First-principles data

formula, system, theory, remark, reaction energy for uptake of the ligand [eV]
fluorine-terminated m-HfO2(-111) with a F surface density of 18.3 nm⁻², "reaction Hf(OH)* + F* + H2O(g) → Hf(OH)2* + HF(g) at a top Hf atom (originally bonded to 6 F; already out on the surface, 6.3 Å from its lattice site), restructured surface, 1.31 nm² supercell", HSE06-D3(BJ)//r2SCAN+rVV10, "not checked against measurements; the surface has many rebuilt forms, and lower ones may exist; the surface is metastable, as it has a lower form", 0.11
bare rutile SnO2(110), "reaction Sn(OiPr)3* + iPrOH(g) → Sn(OiPr)4* + H* (on O) at a top Sn atom (originally bonded to 5 O), 1.29 nm² cell", r2SCAN+rVV10, not checked against measurements; a state may be metastable; sensitive to the slab's thickness, -0.96
(0001) surface of GaN with an F : top-Ga ratio of 3 : 4, "reaction Ga* + F* + SiH4(g) → GaH* + SiH3F(g) at a top Ga atom (originally bonded to 3 N and 3 F), 1.40 nm² slab cell", rev-vdW-DF2//r2SCAN+rVV10, not checked against measurements; the polar slab has an unscreened field, -0.26
LaCl3(10-10) facet, "reaction La(OiPr)2* + Cl* + iPrOH(g) → La(OiPr)3* + HCl(g) at a top La atom (originally bonded to 8 Cl), 1.96 nm² slab cell", ωB97M-V//r2SCAN+rVV10, not checked against measurements, 0.64
β-ZrF4 (-111) surface, "reaction Zr(NMe2)3* + F* + HNMe2(g) → Zr(NMe2)4* + HF(g) at a top Zr atom (originally bonded to 6 F), 1.80 nm² slab cell", ωB97M-V//r2SCAN+rVV10, not checked against measurements; a state may be metastable, 1.30
amorphous ZrF4, "reaction Zr* + F* + HNMe2(g) → Zr(NMe2)* + HF(g) at a top Zr atom (originally bonded to 6 F), 1.39 nm² cell", HSE06-D3(BJ)//r2SCAN+rVV10, not checked against measurements; one site of one small amorphous model, 0.66
α-AlF3(01-12) at its fivefold-coordinated site, "reaction Al(SCH3)2* + F* + CH3SH(g) → Al(SCH3)3* + HF(g) at a top Al atom (originally bonded to 5 F), 1.92 nm² slab cell", RPBE//r2SCAN+rVV10, not checked against measurements; a state may be metastable, 1.96
(100) ScF3 at the fivefold site, "reaction Sc(SCH3)* + F* + CH3SH(g) → Sc(SCH3)2* + HF(g) at a top Sc atom (originally bonded to 5 F), 1.62 nm² slab cell", rev-vdW-DF2//r2SCAN+rVV10, not checked against measurements; a state may be metastable; includes a rearrangement of the surface, 0.92
β-Si3N4(0001) surface terminated with 6.0 F and 6.0 NH per nm², "reaction Si* + F* + CH3COOH(g) → Si(CH3COO)* + HF(g) at a top Si atom (originally bonded to 3 N and 1 F), 1.50 nm² slab cell", r2SCAN+rVV10, not checked against measurements, 0.54
bare bixbyite In2O3(111), "reaction In* + iPrOH(g) → In(OiPr)* + H* (on O) at a top In atom (originally bonded to 5 O), 1.78 nm² cell", ωB97M-V//r2SCAN+rVV10, not checked against measurements; a state may be metastable, -1.83
BaF2(111) facet, "reaction Ba* + F* + C2H6(g) → Ba(C2H5)* + HF(g) at a top Ba atom (originally bonded to 7 F), 1.48 nm² slab cell", HSE06-D3(BJ)//r2SCAN+rVV10, not checked against measurements, 3.10
pristine bixbyite Y2O3(111) surface, "reaction Y(CF3COO)2* + CF3COOH(g) → Y(CF3COO)3* + H* (on O) at a top Y atom (originally bonded to 5 O), 1.94 nm² slab cell", r2SCAN+rVV10, not checked against measurements; a state may be metastable, -2.47